Computed values

a-ZnO–SiO₂ (78 mol% ZnO, 22 mol% SiO₂); r²SCAN+rVV10 (remark: a learned potential made the glass); harmonic specific heat at 100 K: 0.248 J/(g K); harmonic specific heat at 150 K: 0.351 J/(g K); harmonic specific heat at 200 K: 0.430 J/(g K); harmonic specific heat at 250 K: 0.490 J/(g K); harmonic specific heat at 300 K: 0.535 J/(g K); harmonic specific heat at 400 K: 0.597 J/(g K)
a-Ge₂₀Te₃₈Se₄₂ (at.%); r²SCAN+rVV10 (remark: a learned potential made the glass); harmonic specific heat at 500 K: 0.255 J/(g K); harmonic specific heat at 600 K: 0.256 J/(g K)
a-B₅₉H₄₁ (1.820 g/cm3); r²SCAN+rVV10 (remark: a learned potential made the glass; the glass is under strong stress); harmonic specific heat at 500 K: 2.18 J/(g K); harmonic specific heat at 600 K: 2.44 J/(g K)
Co₅₉Fe₁₅B₂₆ metallic glass (at.%); r²SCAN (remark: a learned potential made the glass); harmonic specific heat at 100 K: 0.222 J/(g K); harmonic specific heat at 150 K: 0.323 J/(g K); harmonic specific heat at 200 K: 0.386 J/(g K); harmonic specific heat at 250 K: 0.428 J/(g K); harmonic specific heat at 300 K: 0.456 J/(g K); harmonic specific heat at 400 K: 0.489 J/(g K)
a-Zr₆₇N₃₃ (at.%); r²SCAN (remark: a learned potential made the glass; some cells are partly ordered); harmonic specific heat at 500 K: 0.358 J/(g K); harmonic specific heat at 600 K: 0.364 J/(g K)
Fe₆₀Co₁₇P₂₃ metallic glass (at.%); r²SCAN (remark: a learned potential made the glass); harmonic specific heat at 500 K: 0.474 J/(g K); harmonic specific heat at 600 K: 0.479 J/(g K)
amorphous Ti57Si29Ta14 oxide; r²SCAN+rVV10 (remark: a learned potential made the glass); harmonic specific heat at 500 K: 0.690 J/(g K); harmonic specific heat at 600 K: 0.722 J/(g K)
Ti₅₉Zr₂₄Co₁₇ metallic glass (at.%); r²SCAN (remark: a learned potential made the glass); harmonic specific heat at 500 K: 0.405 J/(g K); harmonic specific heat at 600 K: 0.408 J/(g K)
a-B₇₈C₁₃H₉ (2.095 g/cm3); r²SCAN+rVV10 (remark: a learned potential made the glass); harmonic specific heat at 100 K: 0.167 J/(g K); harmonic specific heat at 150 K: 0.395 J/(g K); harmonic specific heat at 200 K: 0.660 J/(g K); harmonic specific heat at 250 K: 0.918 J/(g K); harmonic specific heat at 300 K: 1.15 J/(g K); harmonic specific heat at 400 K: 1.51 J/(g K)
Fe₇₃Co₁₆B₁₁ metallic glass (at.%); r²SCAN (remark: a learned potential made the glass); harmonic specific heat at 500 K: 0.465 J/(g K); harmonic specific heat at 600 K: 0.471 J/(g K)
a-Ag₂₂In₇Se₇₁ (at.%); r²SCAN+rVV10 (remark: a learned potential made the glass); harmonic specific heat at 500 K: 0.280 J/(g K); harmonic specific heat at 600 K: 0.281 J/(g K)
Ta₇₈Ni₂₂ metallic glass (at.%); r²SCAN (remark: a learned potential made the glass; some cells are partly ordered); harmonic specific heat at 100 K: 0.117 J/(g K); harmonic specific heat at 150 K: 0.139 J/(g K); harmonic specific heat at 200 K: 0.148 J/(g K); harmonic specific heat at 250 K: 0.153 J/(g K); harmonic specific heat at 300 K: 0.155 J/(g K); harmonic specific heat at 400 K: 0.158 J/(g K)
a-Al₀.₅₄Hf₀.₄₆O₁.₀₃N₀.₄₆; r²SCAN+rVV10 (remark: a learned potential made the glass); harmonic specific heat at 500 K: 0.447 J/(g K); harmonic specific heat at 600 K: 0.467 J/(g K)
a-Si₀.₅₉Al₀.₄₁O₀.₇₇N₀.₆₈; r²SCAN+rVV10 (remark: a learned potential made the glass); harmonic specific heat at 500 K: 0.980 J/(g K); harmonic specific heat at 600 K: 1.04 J/(g K)
amorphous 70TeO₂·30B₂O₃; r²SCAN+rVV10 (remark: a learned potential made the glass); harmonic specific heat at 500 K: 0.555 J/(g K); harmonic specific heat at 600 K: 0.584 J/(g K)
Zr₆₃Ti₃₇ metallic glass (at.%); r²SCAN (remark: a learned potential made the glass; some cells are partly ordered); harmonic specific heat at 100 K: 0.231 J/(g K); harmonic specific heat at 150 K: 0.278 J/(g K); harmonic specific heat at 200 K: 0.300 J/(g K); harmonic specific heat at 250 K: 0.310 J/(g K); harmonic specific heat at 300 K: 0.317 J/(g K); harmonic specific heat at 400 K: 0.323 J/(g K)
a-Ta₂O₅–SiO₂ (72.4 mol% Ta₂O₅, 27.6 mol% SiO₂); r²SCAN+rVV10 (remark: a learned potential made the glass); harmonic specific heat at 100 K: 0.136 J/(g K); harmonic specific heat at 150 K: 0.199 J/(g K); harmonic specific heat at 200 K: 0.248 J/(g K); harmonic specific heat at 250 K: 0.285 J/(g K); harmonic specific heat at 300 K: 0.314 J/(g K); harmonic specific heat at 400 K: 0.354 J/(g K)
a-ZrO₂–La₂O₃–TiO₂–SiO₂ (60.9 mol% ZrO₂, 14.9 mol% La₂O₃, 13.8 mol% TiO₂, 10.3 mol% SiO₂); r²SCAN+rVV10 (remark: a learned potential made the glass); harmonic specific heat at 100 K: 0.182 J/(g K); harmonic specific heat at 150 K: 0.277 J/(g K); harmonic specific heat at 200 K: 0.350 J/(g K); harmonic specific heat at 250 K: 0.404 J/(g K); harmonic specific heat at 300 K: 0.443 J/(g K); harmonic specific heat at 400 K: 0.493 J/(g K)
a-SiO₂–Y₂O₃–B₂O₃ (70.1 mol% SiO₂, 26 mol% Y₂O₃, 3.9 mol% B₂O₃); r²SCAN+rVV10 (remark: a learned potential made the glass); harmonic specific heat at 100 K: 0.229 J/(g K); harmonic specific heat at 150 K: 0.347 J/(g K); harmonic specific heat at 200 K: 0.439 J/(g K); harmonic specific heat at 250 K: 0.513 J/(g K); harmonic specific heat at 300 K: 0.572 J/(g K); harmonic specific heat at 400 K: 0.659 J/(g K)
a-SnO₂–Al₂O₃ (76.5 mol% SnO₂, 23.5 mol% Al₂O₃); r²SCAN+rVV10 (remark: a learned potential made the glass); harmonic specific heat at 500 K: 0.541 J/(g K); harmonic specific heat at 600 K: 0.563 J/(g K)
amorphous Ge50Sn15Sb5Te30; r²SCAN+rVV10 (remark: a learned potential made the glass); harmonic specific heat at 500 K: 0.250 J/(g K); harmonic specific heat at 600 K: 0.251 J/(g K)
a-Si₄₇N₄₃O₁₀ (at.%, 2.589 g/cm3); r²SCAN+rVV10 (remark: a learned potential made the glass); harmonic specific heat at 100 K: 0.190 J/(g K); harmonic specific heat at 150 K: 0.349 J/(g K); harmonic specific heat at 200 K: 0.491 J/(g K); harmonic specific heat at 250 K: 0.613 J/(g K); harmonic specific heat at 300 K: 0.714 J/(g K); harmonic specific heat at 400 K: 0.860 J/(g K)
a-C₇₉H₂₁ (2.713 g/cm3); r²SCAN+rVV10 (remark: a learned potential made the glass; the glass is under strong stress); harmonic specific heat at 500 K: 1.33 J/(g K); harmonic specific heat at 600 K: 1.55 J/(g K)
a-Hf₀.₆₁Si₀.₂₄Zr₀.₁₅O₁.₃₈N₀.₄₁; r²SCAN+rVV10 (remark: a learned potential made the glass); harmonic specific heat at 500 K: 0.383 J/(g K); harmonic specific heat at 600 K: 0.399 J/(g K)
a-TiO₂–GeO₂–Ta₂O₅ (51.4 mol% TiO₂, 36.9 mol% GeO₂, 11.7 mol% Ta₂O₅); r²SCAN+rVV10 (remark: a learned potential made the glass); harmonic specific heat at 100 K: 0.192 J/(g K); harmonic specific heat at 150 K: 0.291 J/(g K); harmonic specific heat at 200 K: 0.368 J/(g K); harmonic specific heat at 250 K: 0.429 J/(g K); harmonic specific heat at 300 K: 0.474 J/(g K); harmonic specific heat at 400 K: 0.536 J/(g K)
a-As₃₁Te₁₁Se₅₈ (at.%); r²SCAN+rVV10 (remark: a learned potential made the glass); harmonic specific heat at 100 K: 0.217 J/(g K); harmonic specific heat at 150 K: 0.254 J/(g K); harmonic specific heat at 200 K: 0.272 J/(g K); harmonic specific heat at 250 K: 0.281 J/(g K); harmonic specific heat at 300 K: 0.287 J/(g K); harmonic specific heat at 400 K: 0.293 J/(g K)
a-Sb₄₈Te₃₅Se₁₇ (at.%); r²SCAN+rVV10 (remark: a learned potential made the glass); harmonic specific heat at 500 K: 0.212 J/(g K); harmonic specific heat at 600 K: 0.213 J/(g K)
a-HfO₂–Lu₂O₃ (84.4 mol% HfO₂, 15.6 mol% Lu₂O₃); r²SCAN+rVV10 (remark: a learned potential made the glass); harmonic specific heat at 500 K: 0.310 J/(g K); harmonic specific heat at 600 K: 0.320 J/(g K)
a-Ge₃₀As₃₉Se₃₁ (at.%); r²SCAN+rVV10 (remark: a learned potential made the glass); harmonic specific heat at 100 K: 0.220 J/(g K); harmonic specific heat at 150 K: 0.268 J/(g K); harmonic specific heat at 200 K: 0.292 J/(g K); harmonic specific heat at 250 K: 0.305 J/(g K); harmonic specific heat at 300 K: 0.312 J/(g K); harmonic specific heat at 400 K: 0.320 J/(g K)
amorphous In56Zn20Mg19Ga5 oxide; r²SCAN+rVV10 (remark: a learned potential made the glass); harmonic specific heat at 100 K: 0.184 J/(g K); harmonic specific heat at 150 K: 0.274 J/(g K); harmonic specific heat at 200 K: 0.343 J/(g K); harmonic specific heat at 250 K: 0.392 J/(g K); harmonic specific heat at 300 K: 0.427 J/(g K); harmonic specific heat at 400 K: 0.469 J/(g K)
amorphous Ge24As15S32Te29; r²SCAN+rVV10 (remark: a learned potential made the glass); harmonic specific heat at 500 K: 0.319 J/(g K); harmonic specific heat at 600 K: 0.322 J/(g K)
a-SiO₂–Y₂O₃–P₂O₅ (79.5 mol% SiO₂, 13.9 mol% Y₂O₃, 6.6 mol% P₂O₅); r²SCAN+rVV10 (remark: a learned potential made the glass); harmonic specific heat at 500 K: 0.804 J/(g K); harmonic specific heat at 600 K: 0.852 J/(g K)